Computed values

When thermal atomic layer deposition of Co on Co(0001) from Co(CH$_2$CHCH$_2$)(CO)$_3$ and (CH$_3$)$_3$CNH$_2$, with Co(CH$_2$CHCH$_2$)(CO)$_3$ dosed first (doses: 10 Pa for 2 s then 100 Pa for 10 s, with 5 s purges) is calculated with a mean-field microkinetic model on RPBE//rev-vdW-DF2 (worse than guessing on published processes) (remark: this model missed its lab check; the model has no sink for the precursor's carbon, so any that stays limits growth; saturation is unsure, as dense layers rebuild the surface; no growth of Co, with solid C favoured; that may be false, as this functional puts deposition too far uphill), the net Co deposition per ALD cycle at 100 °C is 0.0054 atoms/nm², the net Co deposition per ALD cycle at 200 °C is 0.0080 atoms/nm², the net Co deposition per ALD cycle at 300 °C is 0.014 atoms/nm² and the net Co deposition per ALD cycle at 400 °C is 0.027 atoms/nm².